First-principles data

compound & space group & functional & result \\
\hline
YScIn2N4 & C2/m & HSE06+BSE & refractive index at 589 nm including excitonic effects 3.051 \\
CaPb3Ga4O10 & P1 & PBEsol & ρ 7.680 g/cm^3; mean nearest-neighbour distance 2.020 Å; unit-cell parameter a 5.585 Å; b 5.739 Å; cell parameter along the c axis 8.393 Å; mean nearest-neighbour (NN) distance of calcium for a coordination number of 7 2.436 Å \\
CdMg2Se3 & Immm & PBEsol & cell volume per atom 21.0 A^3/atom \\
AlSe & C2/m & HSE06+D3(BJ) & calculated lowest direct bandgap 2.856 eV \\